Simulation summary

hexagonal GaPt₂Al₄Si in P6̄m2, no. 187 by HISS -> average DOS within approximately ±0.2 eV of the Fermi level 0.232 states/eV per atom
tetragonal AlGa₂Rh₃ in P4/mmm, no. 123 by BEEF-vdW -> average DOS within approximately ±0.2 eV of the Fermi level 0.418 states/eV per atom
Hg4CdS3Se2 in I4mm by DFT (r2SCAN) (remark: without LO-TO splitting) -> highest phonon wavenumber at q = 0 (without LO–TO splitting) 244 cm^-1
monoclinic LiK₂F₃ in C2/c, no. 15 by DFT-PBEsol -> bulk modulus K 31 GPa
tetragonal CuNi₂Fe in P4/mmm, no. 123 by PET-OMat-S (machine-learned potential) -> elastic constant C44 112.4 GPa, polycrystalline Poisson's ratio ν (Hill average) 0.302, longitudinal acoustic velocity (polycrystalline average) 5.441 km s⁻¹, polycrystalline transverse sound velocity 2.897 km s⁻¹, Debye characteristic temperature from elastic data 430.8 K
BaScZn4 in Pmmm by SOGGA11 -> volume per atom 24 A^3/atom
NaHgSbSe4 in I-4, on the lattice of NaHgSbS4 by GW (G₀W₀@HSE06) -> theoretical band-gap energy 2.4 eV
rhombohedral Cu₂InSb in R3̄m, no. 166 by MS0 -> E_form 0.2 eV per atom
trigonal Al₃InSbAs₃ in P3m1, no. 156, biaxially strained by -3% in the (101̄0) plane by N12 -> theoretical band-gap energy 0.3 eV
cubic SnHfPd₆ in Fm3̄m, no. 225 by PET-OMAD-S (machine-learned potential) -> E_form -0.7 eV per atom
trigonal BiZnCsBr₆ in P312, no. 149 by r2SCAN+D3(BJ) (remark: doubtful) -> harmonic mean of the directional hole effective masses 5.445 m0
cubic InAuYLi in F4̄3m, no. 216 by DFT (r2SCAN) -> orientation-averaged phonon thermal conductivity at room temperature 3.008 W m-1 K-1, mean κ_lat of the monoisotopic crystal at room temperature 3.043 W m-1 K-1